compound	symmetry	system	theory	theoretical direct band gap [eV]
Mg5ZnO6	P-3m1, no. 164	+2.25% biaxial strain in the (0001) plane	revM11	11.23
SAt	P-1, no. 2	-	HSE06+D3(BJ)	2.189